Computed values

Q: What does r2SCAN+rVV10 give for Cs2PtI2Cl4 (I4/mmm)?
A: The ⟨q<sub>Bader</sub>⟩(Cs) is 0.87 e, the ⟨q<sub>Bader</sub>⟩(Pt) is 0.65 e, the ⟨q<sub>Bader</sub>⟩(I) is -0.12 e and the ⟨q<sub>Bader</sub>⟩(Cl) is -0.54 e.

Q: What does r²SCAN give for Al<sub>2</sub>Ca<sub>3</sub>Si<sub>4</sub> (C2/m)?
A: The ⟨q<sub>Bader</sub>⟩(Ca) is 1.36 e, the ⟨q<sub>Bader</sub>⟩(Al) is 1.69 e and the ⟨q<sub>Bader</sub>⟩(Si) is -1.86 e.

Task: estimate the r²SCAN result for La<sub>2</sub>Ni<sub>4</sub>PdSb<sub>3</sub> (P-4m2).
Answer: ⟨q<sub>Bader</sub>⟩(La) 1.56 e, ⟨q<sub>Bader</sub>⟩(Ni) -0.34 e, ⟨q<sub>Bader</sub>⟩(Pd) -0.59 e and ⟨q<sub>Bader</sub>⟩(Sb) -0.40 e

Task: estimate the r²SCAN result for LaMgSi (Pnma).
Answer: ⟨q<sub>Bader</sub>⟩(La) 1.24 e, ⟨q<sub>Bader</sub>⟩(Mg) 1.38 e and ⟨q<sub>Bader</sub>⟩(Si) -2.62 e

Q: What does r²SCAN give for AlAu<sub>2</sub>Zn (P4mm)?
A: The ⟨q<sub>Bader</sub>⟩(Au) is -1.17 e, the ⟨q<sub>Bader</sub>⟩(Zn) is 0.51 e and the ⟨q<sub>Bader</sub>⟩(Al) is 1.83 e.

Task: estimate the r2SCAN+rVV10 result for Cl<sub>4</sub>Rb<sub>2</sub>Se (I4/mmm).
Answer: ⟨q<sub>Bader</sub>⟩(Rb) 0.87 e, ⟨q<sub>Bader</sub>⟩(Se) 0.59 e and ⟨q<sub>Bader</sub>⟩(Cl) -0.58 e

Q: What does r²SCAN give for Al<sub>12</sub>La<sub>4</sub>Rh (Im-3m)?
A: The ⟨q<sub>Bader</sub>⟩(La) is 1.05 e, the ⟨q<sub>Bader</sub>⟩(Rh) is -2.99 e and the ⟨q<sub>Bader</sub>⟩(Al) is -0.10 e.

Q: What does r2SCAN+rVV10 give for C14H22O8P2S2 (P-1)?
A: The ⟨q<sub>Bader</sub>⟩(C) is -0.17 e, the ⟨q<sub>Bader</sub>⟩(H) is 0.19 e, the ⟨q<sub>Bader</sub>⟩(P) is 3.66 e, the ⟨q<sub>Bader</sub>⟩(O) is -1.46 e and the ⟨q<sub>Bader</sub>⟩(S) is 1.25 e.

Q: What does r²SCAN give for Rh8Ir2Pt (C2/m)?
A: The ⟨q<sub>Bader</sub>⟩(Rh) is 0.07 e, the ⟨q<sub>Bader</sub>⟩(Ir) is -0.10 e and the ⟨q<sub>Bader</sub>⟩(Pt) is -0.33 e.

Task: estimate the r²SCAN result for F<sub>8</sub>H<sub>2</sub>Na<sub>2</sub>Rh (C2/m).
Answer: ⟨q<sub>Bader</sub>⟩(Na) 0.92 e, ⟨q<sub>Bader</sub>⟩(Rh) 2.03 e, ⟨q<sub>Bader</sub>⟩(H) 0.76 e and ⟨q<sub>Bader</sub>⟩(F) -0.67 e

Q: What does r2SCAN+rVV10 give for paralaurionite (ClHOPb)?
A: The ⟨q<sub>Bader</sub>⟩(Pb) is 1.40 e, the ⟨q<sub>Bader</sub>⟩(O) is -1.23 e, the ⟨q<sub>Bader</sub>⟩(H) is 0.58 e and the ⟨q<sub>Bader</sub>⟩(Cl) is -0.74 e.

Q: What does r2SCAN+U give for BaBr<sub>8</sub>K<sub>2</sub>Pu (P2/m)?
A: The ⟨q<sub>Bader</sub>⟩(K) is 0.86 e, the ⟨q<sub>Bader</sub>⟩(Ba) is 1.60 e, the ⟨q<sub>Bader</sub>⟩(Pu) is 2.13 e and the ⟨q<sub>Bader</sub>⟩(Br) is -0.68 e.

Q: What does r2SCAN+U give for Ba3Ta4MoO15 (P4/mbm)?
A: The ⟨q<sub>Bader</sub>⟩(Ba) is 1.63 e, the ⟨q<sub>Bader</sub>⟩(Ta) is 3.03 e, the ⟨q<sub>Bader</sub>⟩(Mo) is 2.39 e and the ⟨q<sub>Bader</sub>⟩(O) is -1.29 e.

Q: What does r²SCAN give for InNb<sub>6</sub>Si (Pm-3)?
A: The ⟨q<sub>Bader</sub>⟩(Nb) is 0.33 e, the ⟨q<sub>Bader</sub>⟩(In) is -0.83 e and the ⟨q<sub>Bader</sub>⟩(Si) is -1.18 e.

Q: What does r²SCAN give for CeVOTe2 (C2/m)?
A: The ⟨q<sub>Bader</sub>⟩(Ce) is 1.96 e, the ⟨q<sub>Bader</sub>⟩(V) is 1.23 e, the ⟨q<sub>Bader</sub>⟩(O) is -1.33 e and the ⟨q<sub>Bader</sub>⟩(Te) is -0.93 e.

Q: What does r2SCAN+U give for CdIn2NpCl8 (P2/m)?
A: The ⟨q<sub>Bader</sub>⟩(Cd) is 1.21 e, the ⟨q<sub>Bader</sub>⟩(In) is 0.85 e, the ⟨q<sub>Bader</sub>⟩(Np) is 2.35 e and the ⟨q<sub>Bader</sub>⟩(Cl) is -0.66 e.

Q: What does r2SCAN+rVV10 give for FrCu<sub>2</sub>ICl<sub>2</sub> (P2<sub>1</sub>/m, #11)?
A: The ⟨q<sub>Bader</sub>⟩(Fr) is 0.87 e, the ⟨q<sub>Bader</sub>⟩(Cu) is 0.47 e, the ⟨q<sub>Bader</sub>⟩(I) is -0.38 e and the ⟨q<sub>Bader</sub>⟩(Cl) is -0.72 e.

Task: estimate the r2SCAN+rVV10 result for Ba3Ge2P4 (C2/c).
Answer: ⟨q<sub>Bader</sub>⟩(Ba) 1.37 e, ⟨q<sub>Bader</sub>⟩(Ge) 0.53 e and ⟨q<sub>Bader</sub>⟩(P) -1.29 e

Q: What does r²SCAN give for CuGaLaPd (R3m)?
A: The ⟨q<sub>Bader</sub>⟩(La) is 1.50 e, the ⟨q<sub>Bader</sub>⟩(Pd) is -1.00 e, the ⟨q<sub>Bader</sub>⟩(Cu) is -0.43 e and the ⟨q<sub>Bader</sub>⟩(Ga) is -0.07 e.

Task: estimate the r²SCAN result for B<sub>14</sub>CaCo (Imma).
Answer: ⟨q<sub>Bader</sub>⟩(Ca) 1.44 e, ⟨q<sub>Bader</sub>⟩(Co) 0.76 e and ⟨q<sub>Bader</sub>⟩(B) -0.16 e

Task: estimate the r²SCAN result for YNi4B (P6/mmm).
Answer: ⟨q<sub>Bader</sub>⟩(Y) 1.70 e, ⟨q<sub>Bader</sub>⟩(Ni) -0.34 e and ⟨q<sub>Bader</sub>⟩(B) -0.34 e

Q: What does r2SCAN+rVV10 give for Ag<sub>2</sub>Rb<sub>2</sub>Se<sub>4</sub>Th (C2/m)?
A: The ⟨q<sub>Bader</sub>⟩(Rb) is 0.80 e, the ⟨q<sub>Bader</sub>⟩(Ag) is 0.21 e, the ⟨q<sub>Bader</sub>⟩(Th) is 2.22 e and the ⟨q<sub>Bader</sub>⟩(Se) is -1.06 e.

Q: What does r2SCAN+rVV10 give for Mo<sub>3</sub>S<sub>8</sub>W (P-6m2)?
A: The ⟨q<sub>Bader</sub>⟩(W) is 1.46 e, the ⟨q<sub>Bader</sub>⟩(Mo) is 1.31 e and the ⟨q<sub>Bader</sub>⟩(S) is -0.67 e.

Task: estimate the r²SCAN result for Bi<sub>3</sub>O<sub>7</sub>P (C2/m).
Answer: ⟨q<sub>Bader</sub>⟩(Bi) 2.02 e, ⟨q<sub>Bader</sub>⟩(P) 3.85 e and ⟨q<sub>Bader</sub>⟩(O) -1.41 e